With a mean-field microkinetic model on rev-vdW-DF2 (worse than guessing on published processes), we obtain for thermal ALD of RuSi on Ru/Si-terminated CsCl-type RuSi(110) from Ru(chd)(CO)3, then SiH4, then H2 (doses: 10 Pa for 2 s then 100 Pa for 10 s then 100 Pa for 10 s, with 5 s purges, chd: 1,3-cyclohexadiene) (remark: this model missed its lab check; growth from the precursor alone may be false; the model has no sink for the precursor's carbon, so any that stays limits growth; no growth of RuSi, with solid SiC favoured; that may be false, as this functional puts deposition too far uphill) a net per-cycle Ru growth at 200 °C of 0.00 atoms/nm², a net per-cycle Si growth at 200 °C of 0.00 atoms/nm², a net per-cycle Ru growth at 300 °C of 0.00 atoms/nm² and a net per-cycle Si growth at 300 °C of 0.0072 atoms/nm².
With a mean-field microkinetic model on rev-vdW-DF2 (worse than guessing on published processes), we obtain for thermal Ru ALD on Ru(0001) (Ru(acac)3 + (CH₃)₂NNH₂) (doses: 10 Pa for 2 s then 100 Pa for 10 s, with 5 s purges, acac: acetylacetonate) (remark: this model missed its lab check; the model has no sink for the precursor's carbon, so any that stays limits growth; self-limited growth, with solid C favoured) a net per-cycle Ru growth at 400 °C of 0.33 atoms/nm².